Simulation summary

| crystal | space group | case | functional | result |
|---|---|---|---|---|
| TaNb2 | Fmmm, #69 | biaxial ε_∥ = -1.6%, (001) plane | PBE | longest distance from Nb to its first shell of neighbours 2.902 Å; strain normal to the (001) plane 2.069 % |
| wurtzite AlAs | P63mc | +2% biaxial strain in the (0001) plane | PBE | strain normal to the (0001) plane -0.846 % |
| NbWS2Se2 | P-6m2, #187 | biaxial ε_∥ = +1%, (0001) plane | PBE+D3(BJ) | density of states within about 0.2 eV of the Fermi level 0.502 states/eV per atom; energy relative to the unstrained cell 2.628 meV/atom; mean in-plane stress, positive in tension 2.313 GPa |
| MgZnSSe | R3m | - | PET-OMAD-S (machine-learned potential) | formation energy -0.90 eV/atom |
| SrAl4 | I4/mmm, #139 | (100) in-plane biaxial strain of +1.6%, no out-of-plane cell relaxation | LDA | calculated band gap 0.00 eV |
| HfTiO4 | P21/c | +6.75% shear strain between [001] and [010] | PBEsol | electron effective mass 1.04 m_e |
| Sn2ZnCd3SSe5 | P3m1, #156 | - | PBE | formation energy -0.48 eV/atom |
| tantalum ditelluride (TaTe2) | - | 2D form | MACE-MPA-0 (machine-learned potential) | lowest optical phonon at the zone centre (negative if imaginary) 103.8 cm⁻¹ |
| wurtzite aluminum antimonide | - | (0001) in-plane biaxial strain of +1%, no out-of-plane cell relaxation | PBE | energy relative to the unstrained cell 2.210 meV/atom; mean in-plane stress, positive in tension 1.183 GPa |
| Ga4As3Bi | Pmm2 | +1.5% biaxial strain in the (001) plane | r2SCAN | longest distance from As to its first shell of neighbours 2.506 Å; strain normal to the (001) plane -1.330 % |
| SnSi2 | P-3m1, #164 | cell parameters taken from GeSi2 | PBEsol | elastic constant C33 202.2 GPa; elastic constant C44 34.47 GPa |
| hexagonal nickel selenide | - | biaxial ε_∥ = +2%, (11-20) plane | PBEsol | density of states within about 0.2 eV of the Fermi level 0.593 states/eV per atom |